bare TiN(100), tricarbonyl(cycloheptatriene)molybdenum adsorbed on a full inhibitor layer of butanethiol (bound by BuSH → C4H9S* + ½ H2; 5.6 per nm²), less one molecule per cell,, 1.78 nm² cell by transition-state theory on r²SCAN+rVV10 (remark: not checked against measurements; the reference layer relaxed to a lower form; with estimated vibrations) → common logarithm of k_des in s⁻¹ for the molecularly adsorbed species leaving intact at 150 °C 12.4
bare Ru(0001) surface, bis(ethylcyclopentadienyl)ruthenium adsorbed on a full inhibitor layer of 1,3-dimethylimidazol-2-ylidene (bound by IMe → C5H7N2* + ½ H2; 3.8 per nm²), 1.57 nm² cell by transition-state theory on rev-vdW-DF2//r²SCAN+rVV10 (remark: not checked against measurements; with estimated vibrations) → common logarithm of k_des in s⁻¹ for the molecularly adsorbed species leaving intact at 150 °C 12.5
a-Si3N4 surface bearing 4.3 NH2 groups and 4.3 NH groups per nm², tricarbonyl(trimethylenemethane)ruthenium adsorbed on a full inhibitor layer of 2,2,6,6-tetramethyl-3,5-heptanedione (enol) (bound by Hthd + NH2* → C11H19O2* + NH3; 1.7 per nm²), 1.16 nm² cell by transition-state theory on HSE06-D3(BJ)//r²SCAN+rVV10 (remark: not checked against measurements; one patch of a glass that a learned potential made; the slab has a lower form; with estimated vibrations) → common logarithm of k_des in s⁻¹ for the molecularly adsorbed species leaving intact at 150 °C 12.8
bare Cu(111) surface, (cyclopentadienyl)tris(dimethylamido)hafnium adsorbed on a full inhibitor layer of aniline (bound by aniline → C6H6N* + ½ H2; 5.4 per nm²), 1.48 nm² cell by transition-state theory on optB88-vdW//r²SCAN+rVV10 (remark: not checked against measurements; with estimated vibrations) → common logarithm of k_des in s⁻¹ for the molecularly adsorbed species leaving intact at 150 °C 11.0, common logarithm of k_des in s⁻¹ for the molecularly adsorbed species leaving intact at 250 °C 12.5
H-passivated 4H-SiC(0001) with one H atom per top-layer Si, bis(cyclopentadienyl)ruthenium adsorbed, 0.98 nm² cell by transition-state theory on r²SCAN+rVV10 (remark: not checked against measurements; on the hexagonally stacked one of this polytype's two terraces) → common logarithm of k_des in s⁻¹ for the molecularly adsorbed species leaving intact at 150 °C 12.6
amorphous SiO2 with 4.1 OH per nm², TaCl5 adsorbed on a full inhibitor layer of (dimethylamino)trimethylsilane (bound by SiMe3(NMe2) + H* → SiC3H9* + C2H7N; 2.8 per nm²), 1.45 nm² cell by transition-state theory on optB88-vdW//r²SCAN+rVV10 (remark: not checked against measurements; one patch of a glass that a learned potential made; the slab has a lower form; with estimated vibrations) → common logarithm of k_des in s⁻¹ for the molecularly adsorbed species leaving intact at 250 °C 11.0, common logarithm of k_des in s⁻¹ for the molecularly adsorbed species leaving intact at 400 °C 12.3, common logarithm of k_des in s⁻¹ for the molecularly adsorbed species leaving intact at 550 °C 13.1
bare Mo(110) surface, Mo(CO)6 adsorbed on a full inhibitor layer of pyrrole (bound by pyrrole → C4H4N* + ½ H2; 4.6 per nm²), less one molecule per cell,, 1.54 nm² cell by transition-state theory on r²SCAN+rVV10 (remark: not checked against measurements; with estimated vibrations) → common logarithm of k_des in s⁻¹ for the molecularly adsorbed species leaving intact at 150 °C 12.5
amorphous HfO2 with 6.7 OH per nm², full inhibitor layer of trimethylamine (bound by NMe3 → NMe3*), 1.19 nm² cell, 1.7 molecules per nm² by transition-state theory on r²SCAN+rVV10 (remark: this method missed its lab check on layers' densities and losses; one more molecule would fit; one patch of a glass that a learned potential made; this layer may not form) → common logarithm of k_des in s⁻¹ for the molecularly adsorbed species leaving intact at 150 °C 10.2, common logarithm of k_des in s⁻¹ for the molecularly adsorbed species leaving intact at 250 °C 11.5, common logarithm of k_des in s⁻¹ for the molecularly adsorbed species leaving intact at 350 °C 12.4, common logarithm of k_des in s⁻¹ for the molecularly adsorbed species leaving intact at 450 °C 13.0